Calculated properties

With PBEsol ΔSCF on r²SCAN+rVV10 geometries, we obtain for a surface Rh atom (bonded to 9 Rh, and to O of the adsorbate; 0.1 Å above the adsorbate-free surface's top heavy atom; one of 3 alike) beside intact adsorbed Si(OEt)4 on bare Rh(111) (coverage 1.01 per nm²) (remark: its lab check passed, but had no case like this) a Rh 3d5/2 core-level binding energy relative to EF (calibrated against one experimental peak) of 306.88 eV and a Rh 3d5/2 binding energy shift relative to the substrate peak of -0.33 eV.